Calculated properties

[LDA] PtAl₇ intermetallic (#47): calculated band gap E_g = 0.00 eV
[rev-vdW-DF2] 2H-CrSe₂: enthalpy of formation = -0.49 eV/atom
[SevenNet-0 (machine-learned potential)] MnRuCo₂Pt₂Ni₂ (#123), biaxial ε_∥ = -1.2%, (001) plane (remark: doubtful: it relaxed to a cell whose proportions differ from the given one's by over 8%): V/N = 12.6 Å^3/atom
[PET-OMAD-S+D3(BJ) (machine-learned potential)] TiPb2S6 (P-3m1): V/N = 20.4 Å^3/atom